First-principles data

According to r²SCAN ΔSCF on r²SCAN+rVV10 geometries, a Ti atom (in C6H18N3Ti; bonded to 3 N, and to O of the surface) of the adsorbed product of the step O-H* + Ti(NMe2)4 → O-Ti(NMe2)3* + HNMe2 on OH/H-terminated AlN(10-10) (one OH on each top-layer Al, one H on each top-layer N) (θ = 1.08 nm⁻²) (remark: not checked against measurements; the surface is metastable, as it has a lower form; the product may have lower forms; less sure for a transition metal in a compound) has a core-level Ti 2p3/2 binding-energy shift (relative to Ti bonded to 4 N in gaseous Ti(NMe2)4) of 0.50 eV, an initial-state part of the Ti 2p3/2 shift (relative to Ti bonded to 4 N in gaseous Ti(NMe2)4) of 1.12 eV and a final-state (screening) part of the Ti 2p3/2 shift (relative to Ti bonded to 4 N in gaseous Ti(NMe2)4) of -0.62 eV.
According to RPBE ΔSCF on r²SCAN+rVV10 geometries, a Ti atom (in Cl2Ti; bonded to 2 Cl, and to N of the surface) of the adsorbed product of the step TiCl3* → TiCl2* + Cl* (earlier: TiCl4 dissociates at its bond to Cl) on clean TiN(100) slab (θ = 0.86 nm⁻²) (remark: not checked against measurements; the product may have lower forms; less sure for a transition metal in a compound) has a Ti 2p3/2 BE shift from Ti with 4 bonded Cl neighbors in TiCl4 vapor (WF of the adsorbate-free surface added) of -7.74 eV.
At the RPBE ΔSCF on r²SCAN+rVV10 geometries level, a surface Ti atom (bonded to 8 Si, and to F of the adsorbate; 0.1 Å above the adsorbate-free surface's top heavy atom) beside reacted SiMe3F (split into C3H9Si (on Si and Ti) and F (on Ti)) on bare TiSi2 (001) substrate (C54 phase) (θ = 0.64 nm⁻²) (remark: its lab check passed, but had no case like this; the thin slab distorts; the surface is metastable, as it has a lower form; other products may be lower) shows a Ti 2p3/2 relative binding energy (substrate line set to zero) of 1.08 eV.
At the r²SCAN ΔSCF on r²SCAN+rVV10 geometries level, a Ti atom (bonded to 4 Cl, and to O of the surface) of intact adsorbed TiCl4 on clean (001)-oriented monoclinic HfO2 surface (θ = 0.95 nm⁻²) (remark: not checked against measurements; the surface is metastable, as it has a lower form; at best metastable, as a reacted form is lower; less sure, as electrons probably drifted into a level that the hole pulls down; less sure for a transition metal in a compound) shows a shift in Ti 2p3/2 core ionisation energy relative to titanium attached to 4 Cl in TiCl4 gas of -1.48 eV and a Ti 2p3/2 BE shift due to final-state effects, referenced to Ti with 4 bonded Cl neighbors in TiCl4 vapor of -1.43 eV.